Relaxed structures from a DFT study of these cases:
- an O vacancy with added H and NH2 near the interface of SiO2 on Si(001) (model 2)
- an O vacancy near the interface of SiO2 on Si(001) (model 2)

They can include metastable forms and reference structures, such as a clean host or a free molecule. Learned potentials proposed many of the starting structures, and made any amorphous part.

A periodic cell (H9NO83Si167), relaxed in r2SCAN:
260
Lattice="12.1738 0 0 0 12.1738 0 0.0833 -0.0539 29.9199" pbc="T T T"
H 12.129 8.184 0.056
Si 9.075 6.958 0.207
Si 7.028 10.751 0.534
Si 4.109 5.25 0.669
O 7.855 7.937 0.662
Si 0.935 0.411 0.818
O 8.61 5.579 0.917
H 3.527 1.238 1.111
Si 10.061 3.013 1.087
O 3.856 6.801 1.056
Si 11.168 7.762 1.091
O 2.046 11.426 1.144
Si 4.913 1.764 1.218
Si 0.024 4.103 1.223
Si 10.91 11.648 1.259
Si 7.316 8.848 1.937
O 2.984 9.105 1.883
Si 6.146 0.056 2.209
Si 8.734 4.598 2.225
Si 1.133 2.339 2.296
Si 4.736 3.762 2.371
Si 3.538 7.654 2.412
Si 9.918 1.156 2.477
Si 12.054 6.075 2.464
Si 10.993 9.661 2.466
Si 2.513 10.568 2.456
Si 6.738 4.283 3.531
Si 5.586 8.008 3.502
Si 7.926 0.669 3.632
Si 9.029 9.197 3.618
Si 4.352 11.502 3.613
Si 2.955 3.011 3.679
Si 1.794 6.684 3.704
Si 10.269 5.469 3.817
Si 0.634 10.23 3.828
Si 11.642 1.82 3.87
Si 6.128 6.136 4.894
Si 3.675 1.17 4.973
Si 7.305 2.487 4.986
Si 2.389 4.846 5.047
Si 9.635 7.36 5.042
Si 4.937 9.721 5.014
Si 8.488 11.003 5.016
Si 0.042 12.116 5.125
Si 10.967 3.665 5.152
Si 1.218 8.438 5.168
Si 5.483 1.839 6.347
Si 4.287 5.49 6.303
Si 1.887 0.575 6.412
Si 9.108 3.045 6.421
Si 7.854 6.716 6.404
Si 11.496 7.9 6.431
Si 3.099 9.105 6.401
Si 6.7 10.37 6.404
Si 10.33 11.551 6.402
Si 0.612 4.283 6.479
Si 6.09 0.023 7.739
Si 4.876 3.67 7.711
Si 3.676 7.282 7.741
Si 9.733 1.206 7.759
Si 1.244 2.412 7.763
Si 8.498 4.884 7.76
Si 12.138 6.101 7.813
Si 7.28 8.544 7.77
Si 10.933 9.741 7.78
Si 2.472 10.933 7.767
Si 7.917 0.598 9.111
Si 11.58 1.794 9.113
Si 3.057 3.054 9.108
Si 6.683 4.258 9.117
Si 1.828 6.73 9.116
Si 5.461 7.928 9.126
Si 9.107 9.139 9.131
Si 0.614 10.348 9.114
Si 4.276 11.59 9.113
Si 10.315 5.475 9.151
Si 12.192 -0.019 10.508
Si 3.651 1.223 10.487
Si 7.283 2.404 10.464
Si 10.941 3.614 10.461
Si 2.434 4.89 10.452
Si 6.095 6.106 10.466
Si 9.724 7.33 10.489
Si 1.218 8.548 10.503
Si 4.852 9.771 10.472
Si 8.529 10.969 10.5
Si 9.113 2.981 11.81
Si 0.595 4.269 11.789
Si 4.27 5.491 11.807
Si 7.903 6.741 11.841
Si 6.671 10.392 11.816
Si 1.851 0.583 11.88
Si 5.469 1.808 11.856
Si 11.539 7.958 11.855
Si 3.036 9.2 11.86
Si 10.372 11.535 11.884
Si 1.245 2.466 13.146
Si 8.502 4.843 13.092
Si 12.112 6.087 13.136
Si 3.68 7.342 13.127
Si 9.723 1.179 13.226
Si 4.895 3.669 13.175
Si 7.308 8.618 13.177
Si 6.013 12.143 13.248
Si 10.979 9.742 13.324
Si 2.412 10.95 13.344
Si 1.817 6.698 14.373
Si 11.594 1.891 14.489
Si 3.086 3.035 14.51
Si 6.736 4.289 14.517
Si 10.258 5.463 14.48
Si 5.5 7.963 14.5
Si 7.841 0.575 14.569
Si 9.071 9.227 14.634
Si 4.258 11.498 14.743
Si 0.6 10.336 14.787
Si 2.557 4.968 15.713
Si 7.398 2.479 15.848
Si 6.339 6.212 15.807
Si 9.341 7.176 15.791
Si 10.97 3.697 15.862
Si 12.133 0.188 15.99
Si 3.669 1.272 15.967
Si 1.244 8.284 15.979
Si 4.854 9.563 16.115
Si 8.408 11.044 16.113
O 7.846 6.692 16.423
N 11.104 9.622 16.875
Si 0.679 4.46 17.038
Si 11.267 7.908 17.046
Si 4.245 6 17.054
Si 5.577 1.983 17.196
Si 9.338 2.627 17.214
H 10.219 9.987 17.196
Si 10.07 0.294 17.269
Si 1.799 0.847 17.346
Si 3.253 8.185 17.314
H 11.83 10.115 17.387
Si 6.734 9.946 17.546
H 0.307 5.642 17.873
O 5.347 3.311 18.111
O 6.057 0.83 18.229
H 2.154 11.836 18.171
Si 1.493 2.9 18.532
O 9.089 3.392 18.667
Si 4.277 4.359 18.724
O 11.152 7.639 18.677
O 3.018 8.499 18.917
O 2.916 3.53 19.047
Si 6.008 11.599 19.014
O 9.925 10.034 19.274
Si 7.185 8.385 19.402
Si 10.447 11.565 19.431
O 6.177 7.095 19.491
O 8.71 7.822 19.628
O 4.506 11.398 19.604
Si 10.187 8.485 19.674
O 0.506 2.84 19.82
O 12.029 11.612 19.859
O 4.85 4.896 20.138
Si 8.896 3.195 20.265
O 7.035 11.684 20.271
O 7.89 1.961 20.526
Si 2.949 8.314 20.527
H 6.844 9.216 20.579
O 9.613 0.009 20.676
Si 5.351 6.331 20.68
O 2.294 -0.008 20.788
O 10.319 2.85 20.943
Si 8.093 0.445 21.045
O 8.258 4.486 21.01
O 4.048 7.231 21.046
O 1.444 7.918 20.963
Si 3.645 11.273 20.963
O 10.961 8.578 21.074
Si 11.895 2.68 21.214
O 3.279 9.727 21.222
Si 0.724 12.033 21.177
O 0.119 1.224 21.791
O 11.776 6.294 21.803
Si 12.22 7.845 21.775
O 6.314 5.987 21.945
O 4.537 11.758 22.211
O 0.133 3.765 22.322
Si 7.348 4.786 22.329
O 0.654 10.884 22.286
H 7.903 0.327 22.492
O 6.594 3.413 22.774
Si 12.039 5.213 22.96
O 0.14 8.558 23.239
O 8.258 5.23 23.601
Si 12.231 10.146 23.579
O 1.183 5.725 23.72
Si 4.594 0.013 23.762
O 4.962 1.579 23.773
O 10.722 10.701 23.794
O 10.836 5.266 24.02
Si 6.123 2.631 24.115
O 3.142 11.907 24.421
Si 9.439 4.774 24.62
O 5.713 11.384 24.591
O 9.547 3.158 24.718
O 7.338 1.821 24.834
O 8.211 10.633 24.762
O 6.33 8.871 24.945
O 0.973 10.47 24.881
O 3.257 5.189 25.039
O 5.62 6.345 24.958
Si 9.735 11.075 25.022
O 5.519 3.732 25.121
O 9.683 0.52 25.22
Si 1.673 5.374 25.203
Si 6.728 10.388 25.333
Si 8.845 1.894 25.437
Si 4.767 5.089 25.518
Si 2.396 10.963 25.493
O 0.992 3.952 25.624
Si 6.063 7.596 25.881
O 3.333 9.698 25.872
O 9.226 5.441 26.084
O 1.289 6.603 26.191
O 10.305 10.166 26.23
O 2.923 2.423 26.6
O 7.401 7.239 26.714
O 0.46 1.535 26.818
Si 1.388 2.888 26.787
O 4.877 7.906 26.934
O 2.158 11.732 26.891
O 8.784 2.218 27.017
O 6.665 10.547 26.963
O 4.755 5.171 27.134
H 3.639 2.665 27.199
Si 8.299 6.021 27.277
Si 3.743 8.991 27.28
O 12.024 8.489 27.489
Si 1.101 7.42 27.581
Si 11.131 9.859 27.573
Si 0.91 0.212 27.674
O 7.328 4.815 27.779
O 2.435 8.288 27.917
O 12.012 11.193 27.854
O 5.448 2.924 28.087
O 1.135 3.677 28.16
Si 5.792 4.514 28.169
O 5.503 0.298 28.261
O 4.42 10.053 28.313
Si 5.834 10.871 28.348
O 9.295 0.144 28.491
Si 8.886 1.712 28.532
O 9.171 6.602 28.518
O 0.928 6.272 28.729
O 10.009 9.775 28.766
Si 5.871 1.674 29.043
O 1.276 0.735 29.166
O 7.466 1.808 29.294
Si 1.316 4.782 29.302
O 9.883 2.646 29.396
O 5.505 5.13 29.626
Si 9.398 11.087 29.583
O 2.892 4.716 29.742

A periodic cell (H9NO83Si167, charge +2), relaxed in r2SCAN:
260
Lattice="12.1738 0 0 0 12.1738 0 0.0833 -0.0539 29.9199" pbc="T T T"
H 12.127 8.184 0.059
Si 9.066 6.957 0.211
Si 7.031 10.755 0.535
Si 4.11 5.253 0.664
O 7.85 7.943 0.662
Si 0.935 0.414 0.814
O 8.597 5.586 0.935
H 3.527 1.236 1.119
Si 10.062 3.014 1.085
O 3.863 6.803 1.057
Si 11.162 7.761 1.09
O 2.043 11.428 1.142
Si 4.913 1.765 1.213
Si 0.025 4.102 1.213
Si 10.91 11.65 1.256
Si 7.312 8.85 1.934
O 2.982 9.103 1.889
Si 6.147 0.059 2.207
Si 8.731 4.593 2.228
Si 1.132 2.34 2.294
Si 4.736 3.762 2.368
Si 3.537 7.652 2.411
Si 9.919 1.156 2.478
Si 12.05 6.07 2.46
Si 10.991 9.66 2.462
Si 2.511 10.569 2.45
Si 6.735 4.275 3.533
Si 5.585 8.003 3.502
Si 7.926 0.666 3.63
Si 9.028 9.193 3.616
Si 4.353 11.501 3.609
Si 2.955 3.008 3.674
Si 1.79 6.677 3.7
Si 10.27 5.46 3.818
Si 0.632 10.226 3.824
Si 11.645 1.816 3.87
Si 6.125 6.13 4.893
Si 3.674 1.166 4.97
Si 7.303 2.48 4.987
Si 2.387 4.84 5.046
Si 9.632 7.354 5.038
Si 4.932 9.716 5.01
Si 8.485 10.998 5.011
Si 0.043 12.109 5.124
Si 10.967 3.657 5.154
Si 1.215 8.431 5.162
Si 5.481 1.831 6.346
Si 4.286 5.481 6.303
Si 1.89 0.565 6.411
Si 9.107 3.035 6.421
Si 7.851 6.709 6.402
Si 11.493 7.891 6.426
Si 3.096 9.095 6.396
Si 6.697 10.362 6.398
Si 10.328 11.544 6.396
Si 0.612 4.272 6.48
Si 6.087 0.011 7.734
Si 4.874 3.66 7.712
Si 3.672 7.273 7.739
Si 9.732 1.194 7.759
Si 1.243 2.398 7.764
Si 8.495 4.875 7.757
Si 12.134 6.092 7.809
Si 7.273 8.537 7.766
Si 10.927 9.734 7.772
Si 2.475 10.919 7.766
Si 7.913 0.579 9.106
Si 11.578 1.78 9.114
Si 3.057 3.036 9.109
Si 6.684 4.246 9.117
Si 10.313 5.461 9.147
Si 1.823 6.718 9.111
Si 5.455 7.92 9.126
Si 9.102 9.131 9.124
Si 0.608 10.343 9.103
Si 4.282 11.571 9.115
Si 2.429 4.876 10.445
Si 3.652 1.199 10.486
Si 7.275 2.381 10.457
Si 10.936 3.6 10.459
Si 6.088 6.096 10.462
Si 9.717 7.32 10.478
Si 1.213 8.545 10.487
Si 4.863 9.758 10.489
Si 8.528 10.954 10.502
Si 12.19 12.139 10.512
Si 9.11 2.938 11.799
Si 0.593 4.249 11.787
Si 4.264 5.471 11.799
Si 7.904 6.723 11.835
Si 11.533 7.951 11.836
Si 3.021 9.201 11.848
Si 6.69 10.375 11.845
Si 1.846 0.575 11.882
Si 5.47 1.774 11.854
Si 10.364 11.528 11.889
Si 8.453 4.795 13.058
Si 12.107 6.085 13.111
Si 3.669 7.339 13.093
Si 9.717 1.157 13.249
Si 1.235 2.45 13.155
Si 4.871 3.633 13.154
Si 7.328 8.583 13.216
Si 10.984 9.724 13.321
Si 6.034 12.129 13.272
Si 2.433 10.953 13.352
Si 1.806 6.716 14.347
Si 10.247 5.38 14.407
Si 11.602 1.843 14.508
Si 3.073 3.017 14.515
Si 6.7 4.226 14.5
Si 5.468 7.961 14.486
Si 7.864 0.535 14.614
Si 9.11 9.271 14.704
Si 0.585 10.392 14.773
Si 4.271 11.504 14.759
Si 9.121 7.087 15.548
Si 2.56 4.991 15.681
Si 6.208 6.147 15.744
Si 7.389 2.454 15.871
Si 10.937 3.666 15.854
Si 1.364 8.407 15.911
Si 3.672 1.27 15.991
Si 12.143 0.171 16.072
Si 4.923 9.587 16.119
Si 8.473 11.035 16.211
O 7.751 6.644 16.322
H 10.545 6.986 16.666
Si 0.709 4.359 16.956
Si 4.204 6.007 17.065
Si 5.572 1.968 17.225
Si 9.323 2.626 17.237
Si 10.098 0.302 17.309
Si 11.911 7.442 17.26
Si 3.329 8.245 17.311
Si 1.836 0.809 17.4
Si 6.782 9.949 17.578
O 5.31 3.3 18.126
N 0.234 5.854 18.066
H 2.202 11.803 18.221
O 6.052 0.817 18.253
O 11.445 8.345 18.483
Si 1.508 2.874 18.558
O 9.125 3.427 18.678
Si 4.28 4.377 18.744
H 11.652 5.555 18.692
H 1.015 6.055 18.7
O 2.996 8.531 18.893
O 2.882 3.605 19.078
Si 6.036 11.593 19.057
O 8.949 7.794 19.277
Si 7.379 8.348 19.329
O 9.824 10.205 19.274
O 6.324 7.106 19.501
Si 10.459 11.688 19.478
Si 10.272 8.7 19.551
O 4.536 11.359 19.629
O 0.435 2.97 19.773
O 12.04 11.661 19.88
O 4.892 4.951 20.116
Si 8.884 3.23 20.283
O 7.074 11.696 20.298
O 7.873 1.996 20.502
Si 2.962 8.343 20.513
H 7.271 9.151 20.567
O 9.641 0.12 20.733
Si 5.423 6.377 20.668
O 2.324 0.032 20.778
O 1.459 7.871 20.902
O 10.308 2.901 20.97
O 8.245 4.527 21.006
O 4.117 7.298 20.97
O 11 8.614 20.967
Si 3.655 11.286 20.986
Si 8.095 0.499 21.079
Si 11.889 2.749 21.215
O 3.224 9.751 21.225
Si 0.757 12.087 21.188
Si 12.229 7.881 21.736
O 0.174 1.305 21.753
O 11.758 6.336 21.771
O 6.33 6.024 21.959
O 4.555 11.746 22.227
O 0.152 3.839 22.297
O 0.674 10.96 22.308
Si 7.345 4.805 22.35
H 7.886 0.403 22.522
O 6.586 3.43 22.759
Si 12.031 5.273 22.962
O 0.15 8.612 23.174
O 8.253 5.238 23.615
Si 0.066 10.19 23.582
O 1.166 5.797 23.717
Si 4.604 0.021 23.783
O 4.972 1.586 23.758
O 10.725 10.721 23.785
O 10.815 5.306 23.997
Si 6.122 2.648 24.112
O 3.145 11.914 24.42
Si 9.441 4.787 24.633
O 5.724 11.4 24.611
O 9.569 3.172 24.715
O 7.35 1.852 24.82
O 8.216 10.642 24.758
O 6.331 8.882 24.944
O 0.983 10.474 24.884
O 3.25 5.218 25.005
O 5.618 6.355 24.957
Si 9.737 11.089 25.024
O 5.507 3.749 25.105
O 9.686 0.535 25.209
Si 1.669 5.408 25.195
Si 6.738 10.392 25.344
Si 8.855 1.911 25.435
Si 4.753 5.104 25.511
Si 2.404 10.976 25.505
O 0.979 3.983 25.594
Si 6.065 7.605 25.881
O 3.337 9.712 25.884
O 9.235 5.449 26.093
O 1.294 6.626 26.195
O 10.317 10.177 26.221
O 2.925 2.476 26.531
O 7.407 7.249 26.707
O 0.462 1.56 26.809
Si 1.387 2.915 26.757
O 4.88 7.912 26.936
O 2.159 11.759 26.891
O 8.788 2.229 27.013
O 6.68 10.546 26.973
O 4.731 5.173 27.126
H 3.628 2.632 27.172
Si 8.291 6.026 27.28
Si 3.749 8.998 27.29
O 12.032 8.507 27.494
Si 1.105 7.437 27.59
Si 11.137 9.876 27.572
Si 0.906 0.238 27.671
O 7.31 4.82 27.758
O 12.009 11.216 27.848
O 2.441 8.299 27.929
O 5.435 2.924 28.077
O 1.153 3.699 28.134
Si 5.776 4.516 28.155
O 5.511 0.301 28.258
O 4.429 10.059 28.321
Si 5.841 10.875 28.351
O 9.286 0.151 28.489
Si 8.883 1.721 28.53
O 9.16 6.595 28.526
O 0.929 6.284 28.733
O 10.011 9.786 28.761
Si 5.87 1.681 29.035
O 1.272 0.753 29.166
O 7.464 1.826 29.29
Si 1.318 4.791 29.291
O 9.886 2.646 29.397
O 5.5 5.129 29.617
Si 9.396 11.094 29.578
O 2.886 4.719 29.753

A periodic cell (H9NO83Si167), relaxed in r2SCAN:
260
Lattice="12.1738 0 0 0 12.1738 0 0.0833 -0.0539 29.9199" pbc="T T T"
H 12.127 8.185 0.057
Si 9.074 6.955 0.207
Si 7.035 10.753 0.541
Si 4.117 5.253 0.667
O 7.857 7.938 0.661
Si 0.943 0.413 0.815
O 8.61 5.579 0.924
H 3.535 1.24 1.107
Si 10.069 3.014 1.088
O 3.869 6.803 1.059
Si 11.169 7.76 1.093
O 2.051 11.426 1.142
Si 4.92 1.766 1.216
Si 0.032 4.102 1.219
Si 10.916 11.648 1.256
Si 7.321 8.846 1.94
O 2.989 9.103 1.887
Si 6.151 0.059 2.213
Si 8.74 4.595 2.23
Si 1.141 2.339 2.298
Si 4.744 3.763 2.37
Si 3.545 7.654 2.417
Si 9.926 1.155 2.479
Si 12.06 6.072 2.465
Si 10.998 9.661 2.465
Si 2.517 10.568 2.456
Si 6.745 4.279 3.536
Si 5.592 8.006 3.509
Si 7.934 0.668 3.635
Si 9.036 9.193 3.621
Si 4.357 11.502 3.617
Si 2.963 3.01 3.682
Si 1.8 6.679 3.708
Si 10.277 5.462 3.821
Si 0.64 10.227 3.83
Si 11.652 1.815 3.874
Si 6.134 6.132 4.9
Si 3.682 1.169 4.98
Si 7.314 2.483 4.993
Si 9.642 7.354 5.045
Si 4.942 9.719 5.02
Si 8.493 10.999 5.017
Si 2.395 4.84 5.057
Si 0.051 12.11 5.132
Si 10.975 3.657 5.159
Si 1.224 8.434 5.171
Si 4.295 5.484 6.313
Si 1.898 0.567 6.421
Si 5.493 1.835 6.355
Si 9.117 3.037 6.431
Si 7.861 6.709 6.409
Si 11.502 7.891 6.436
Si 3.105 9.098 6.407
Si 6.708 10.366 6.409
Si 10.334 11.546 6.405
Si 0.618 4.27 6.491
Si 6.104 0.018 7.745
Si 4.887 3.664 7.721
Si 9.74 1.196 7.772
Si 1.248 2.396 7.78
Si 8.507 4.877 7.769
Si 12.142 6.091 7.821
Si 3.683 7.276 7.752
Si 7.284 8.537 7.774
Si 10.932 9.734 7.781
Si 2.486 10.924 7.779
Si 7.927 0.585 9.128
Si 11.583 1.776 9.136
Si 3.068 3.043 9.116
Si 6.696 4.252 9.13
Si 1.831 6.721 9.124
Si 5.47 7.92 9.139
Si 9.11 9.125 9.137
Si 0.613 10.344 9.11
Si 4.299 11.574 9.123
Si 10.321 5.467 9.164
Si 3.673 1.208 10.49
Si 7.299 2.396 10.479
Si 10.946 3.605 10.476
Si 2.439 4.877 10.458
Si 6.113 6.102 10.481
Si 9.724 7.321 10.503
Si 1.209 8.548 10.496
Si 4.883 9.764 10.498
Si 8.533 10.947 10.514
Si 12.187 12.126 10.533
Si 9.124 2.97 11.836
Si 0.6 4.266 11.802
Si 4.278 5.483 11.803
Si 3.027 9.211 11.835
Si 1.864 0.578 11.872
Si 5.488 1.79 11.868
Si 7.914 6.73 11.874
Si 11.54 7.954 11.863
Si 6.71 10.354 11.87
Si 10.364 11.484 11.918
Si 1.254 2.451 13.141
Si 8.513 4.831 13.125
Si 12.099 6.085 13.14
Si 3.662 7.354 13.082
Si 9.725 1.143 13.232
Si 4.907 3.658 13.171
Si 7.367 8.589 13.263
Si 2.438 10.96 13.341
Si 6.05 12.131 13.27
Si 10.947 9.683 13.389
Si 1.804 6.762 14.344
Si 11.621 1.805 14.473
Si 3.085 3.044 14.502
Si 6.729 4.27 14.533
Si 10.271 5.467 14.514
Si 5.457 7.974 14.453
Si 7.885 0.518 14.614
Si 4.277 11.509 14.749
Si 9.136 9.046 14.827
Si 0.614 10.357 14.758
Si 2.544 5.014 15.66
Si 10.956 3.621 15.778
Si 6.229 6.219 15.761
Si 7.404 2.45 15.863
Si 12.165 0.142 16.031
Si 3.678 1.289 15.966
Si 1.311 8.4 15.954
Si 9.349 6.923 16.109
Si 4.912 9.585 16.104
Si 8.514 10.971 16.157
O 7.635 6.82 16.38
Si 0.669 4.396 16.902
Si 11.553 7.462 16.936
Si 4.186 6.035 17.032
Si 5.573 1.989 17.209
Si 9.358 2.607 17.196
Si 10.111 0.28 17.25
Si 3.295 8.262 17.284
Si 1.827 0.854 17.363
H 9.525 6.037 17.351
Si 6.783 9.969 17.539
N 12.182 5.875 17.822
O 5.31 3.339 18.083
H 2.213 11.877 18.218
O 6.011 0.86 18.284
H 11.355 5.56 18.341
O 11.356 8.248 18.372
Si 1.49 2.936 18.507
H 0.663 6.201 18.536
O 9.17 3.372 18.668
Si 4.265 4.406 18.701
O 3.037 8.562 18.889
Si 6.045 11.602 19.022
O 2.886 3.605 19.052
O 9.859 10.21 19.233
Si 7.322 8.385 19.317
O 8.884 7.847 19.359
Si 10.491 11.688 19.416
O 6.299 7.11 19.479
Si 10.271 8.682 19.472
O 4.559 11.338 19.633
O 0.436 2.984 19.751
O 12.07 11.68 19.853
O 4.877 4.95 20.096
Si 8.909 3.219 20.263
O 7.093 11.703 20.263
O 7.889 2 20.524
Si 2.977 8.345 20.492
Si 5.413 6.374 20.639
H 7.124 9.182 20.551
O 9.674 0.131 20.677
O 2.35 0.035 20.784
O 1.479 7.865 20.894
O 11.034 8.624 20.886
Si 8.13 0.485 21.04
O 10.319 2.917 20.994
O 8.254 4.52 20.978
O 4.118 7.297 20.982
Si 3.672 11.273 20.975
Si 11.908 2.767 21.19
O 3.225 9.746 21.237
Si 0.774 12.107 21.159
O 0.202 1.326 21.736
Si 12.232 7.893 21.68
O 11.751 6.352 21.77
O 6.327 6.012 21.934
O 4.569 11.732 22.229
O 0.175 3.852 22.286
Si 7.351 4.802 22.31
O 0.671 10.992 22.295
H 7.939 0.356 22.487
O 6.594 3.429 22.75
Si 12.036 5.284 22.941
O 0.137 8.626 23.13
Si 0.065 10.197 23.546
O 8.257 5.233 23.588
O 1.164 5.804 23.72
Si 4.609 0.019 23.772
O 4.976 1.585 23.756
O 10.725 10.727 23.779
O 10.825 5.301 23.991
Si 6.127 2.65 24.095
O 3.15 11.917 24.418
Si 9.442 4.791 24.609
O 5.722 11.408 24.625
O 9.569 3.177 24.717
O 7.349 1.857 24.821
O 8.218 10.644 24.762
O 6.331 8.887 24.948
O 0.982 10.466 24.859
O 3.25 5.218 25.01
O 5.618 6.361 24.955
Si 9.741 11.093 25.015
O 5.508 3.75 25.093
O 9.686 0.538 25.211
Si 1.667 5.41 25.19
Si 6.74 10.398 25.346
Si 8.855 1.915 25.431
Si 4.757 5.104 25.502
Si 2.397 10.971 25.484
O 0.986 3.984 25.602
Si 6.063 7.609 25.881
O 3.331 9.709 25.876
O 9.226 5.459 26.072
O 1.297 6.626 26.198
O 10.319 10.181 26.216
O 2.926 2.463 26.553
O 7.401 7.252 26.712
O 0.464 1.562 26.814
Si 1.389 2.917 26.764
O 4.876 7.916 26.935
O 2.15 11.75 26.876
O 8.793 2.23 27.012
O 6.687 10.545 26.977
O 4.739 5.171 27.118
H 3.636 2.656 27.175
Si 8.295 6.028 27.27
Si 3.747 9.005 27.284
O 12.032 8.509 27.493
Si 1.107 7.439 27.59
Si 11.136 9.878 27.568
Si 0.91 0.235 27.668
O 7.316 4.82 27.753
O 12.008 11.218 27.848
O 2.44 8.306 27.928
O 5.44 2.926 28.078
O 1.152 3.703 28.14
Si 5.782 4.518 28.152
O 5.52 0.303 28.259
O 4.429 10.067 28.312
Si 5.847 10.876 28.354
O 9.288 0.154 28.491
Si 8.89 1.724 28.529
O 9.165 6.595 28.518
O 0.934 6.287 28.734
O 10.009 9.789 28.755
Si 5.875 1.683 29.039
O 1.284 0.745 29.163
O 7.469 1.834 29.288
Si 1.322 4.793 29.299
O 9.893 2.65 29.395
O 5.504 5.134 29.611
Si 9.399 11.096 29.581
O 2.895 4.724 29.748
